[PBE+D3(BJ)] TaPbPCl in P3m1, no. 156: lattice constant a = 3.310 Å, lattice constant c = 9.506 Å, density = 8.370 g/cm³, mean distance to the nearest neighbour = 2.540 Å, mean spacing of the layers = 9.506 Å